Simulation summary

[GFN1-xTB (tight binding)] SnSi5 (space group P3m1), -1% biaxial strain in the (0001) plane: lowest zone-center optical phonon frequency (negative if imaginary) = 50.33 cm^-1
[GGA-PBE] CdC6 (space group P6/mmm, #191), pressurized to 4.5 GPa: relative volume change = -28.15 %
[PBE+D3(BJ)] MoWS2Se2 (space group P-6m2, #187): length of lattice vector a = 3.211 Å, lattice constant c = 12.45 Å, volumetric mass density = 7.495 g/cc, average distance from each atom to its closest neighbor = 2.468 Å, minimum distance from Mo to its nearest neighbors = 2.515 Å, largest Mo–ligand distance in the first coordination shell = 2.515 Å
[EAM (force field)] Co2Cu3Al2 (space group R3m, #160), (0001) biaxial strain, ε = -1%: E_strained − E_unstrained = 1.355 meV/atom, average in-plane stress (σxx + σyy)/2 (tensile > 0) = -1.700 GPa
[GGA-PBE] ordered In0.5Ga0.5Bi (space group R3m, #160), in the unit cell of InGaSb2: average distance from each atom to its closest neighbor = 2.744 Å, ⟨d⟩ from the Bi site to its 4 NNs = 2.787 Å
[PET-MAD-S 1.6 (machine-learned potential)] W2MoO9 (space group Cmmm, #65), (001) biaxial strain, ε = -0.75%: E_strained − E_unstrained = 2.436 meV/atom, average in-plane stress (σxx + σyy)/2 (tensile > 0) = -3.574 GPa
[GGA-PBEsol] KNa2Cl3 (space group Immm, #71), +3% strain along [100], no Poisson relaxation: E_strained − E_unstrained = 1.641 meV/atom, uniaxial stress (tension positive) = 1.101 GPa
[r²SCAN] AgNbS3 (space group R3c, #161): theoretical minimum direct band gap = 0.893 eV